Calculated properties

Within r²SCAN, HfCoSi in Pnma is found to have an average volume per atom of 14.3 Å3/atom.
PrPdSn in Pnma was studied in r²SCAN, where its modulus of elasticity in shear equals 36 GPa and its E-modulus equals 95.5 GPa.
Within r²SCAN, strontium thiogallate in Cccm is found to have a modulus of elasticity in shear of 24 GPa and an E-modulus of 60 GPa.
CdGa₂SnAs₄ in I4̄2m was studied in r²SCAN, where its formation energy per atom equals -0.30 eV atom⁻¹.
Ce₃Ni₆Ga₅ in Immm was studied in r²SCAN, where its average volume per atom equals 16.1 Å3/atom.
Within r²SCAN, the (102) surface of chalcopyrite MgSiP2 in I-42d is found to have an E_surf of 0.91 J m⁻².
calcite-type vanadium borate was studied in r2SCAN+DMFT at 600 K, where its magnetic-ion share of the DMFT DOS at the gap edge where that share is smaller (0 if gapless or if a wide band sets the gap) equals 91 %.
Within r²SCAN, D019 Mn₃Ge is found to have a formation energy per atom of -0.12 eV atom⁻¹.
PtAg₂ in P3̄m1 was studied in r2SCAN, harmonic, where its lowest zone-centre optical mode frequency calculated with r2SCAN (negative if imaginary) equals 60 cm⁻¹, its highest optical phonon frequency at the Gamma point calculated with r2SCAN without LO/TO splitting equals 165 cm⁻¹, its lowest r2SCAN vibrational frequency among modes that double the unit cell (negative for an imaginary mode) equals 29 cm⁻¹, its r²SCAN minimum phonon frequency (negative if imaginary, otherwise set to 0) equals 0 cm⁻¹, its highest phonon frequency calculated with r2SCAN equals 195 cm⁻¹ and its mode-averaged phonon frequency ω_avg from the r2SCAN meta-GGA equals 119 cm⁻¹.
La₂MgNiO₆ in R3̄ was studied in a learned potential, Reuss's bound at 300 K, on a structure that the potential relaxed and DFT didn't, where its KR (300 K, MLIP) equals 162.1 GPa.
Fe₁₁O₁₂ in P1̄ was studied in HSE06 fit to orders, Monte Carlo (remark: classical, and 404 K with the quantum factor), where its Néel temperature from HSE06 energy mapping equals 275 K.
Within r²SCAN, orthorhombic barium indate is found to have a formation energy per atom of -2.32 eV atom⁻¹.
CaY₂O in R3̄m was studied in r²SCAN, where its magnetic moment equals 0.00 μB per atom.
Within r²SCAN, Ba₃LaH₈ in Pm3̄m is found to have an average volume per atom of 19.1 Å3/atom.
Within r2SCAN+U, ScTiO₃ in R3̄ is found to have an average volume per atom of 11.2 Å3/atom.
Within r2SCAN+U, Rb₃MnO₃ in P2₁/c is found to have a modulus of elasticity in shear of 16 GPa and an E-modulus of 43 GPa.
LaTh₂Si₆ in P6/mmm was studied in the RPA on the volume (on r2SCAN's orbitals), where its V_RPA equals 20.52 Å3/atom.
Within derived from the RPA on the spins' coupling (on r2SCAN+U's orbitals), iron orthotitanate in C2/c is found to have a RPA energy of the ferromagnetic state relative to the most stable antiparallel order of 35 meV per magnetic atom.
TiFeP in Pnma was studied in PBEsol+DMFT at 600 K with a fixed double counting, paramagnetic, where its DMFT bandgap Eg in the PM phase equals 0.0 eV, its mass enhancement m*/m from DFT+DMFT equals 1.84, its γ per formula unit (DMFT) equals 17.5 mJ/(mol K²), its largest DMFT instantaneous on-site magnetic moment (z component) equals 1.85 Bohr magnetons and its maximum persistent local moment μ_loc (one Cartesian component, paramagnetic DMFT) equals 0.79 Bohr magnetons.
The (10-10) surface of KSnSb in P63mc was studied in r²SCAN, where its E_surf equals 0.42 J m⁻².
2H-PbI2 in P-3m1 was studied in AFQMC on cohesion (with the RPA's size correction), where its AFQMC atomization energy per atom equals 2.751 eV atom⁻¹ and its fraction of the cohesive energy due to electron correlation equals 51 %. Experimentally, PbI2 (P-3m1) has a cohesive energy of 2.031 eV per atom (298 K).
K₂NaVOF₅ in I4mm was studied in derived from the RPA on the spins' coupling (on r2SCAN+U's orbitals) (remark: too small to rank the orders), where its RPA energy of the ferromagnetic state relative to the most stable antiparallel order equals 0.1 meV per magnetic atom.
CaNi₃Zn₂ in Cmmm was studied in r²SCAN, where its magnetic moment equals 0.00 μB per atom.
Co₃In₂Ge₂ in Immm was studied in PBEsol+DMFT at 600 K with a fixed double counting, where its magnetic-ion share of the DMFT DOS at the gap edge where that share is smaller (0 if gapless or if a wide band sets the gap) equals 0.00 % and its average long-lived magnetic moment of the Co atoms from DMFT equals 0.23 Bohr magnetons.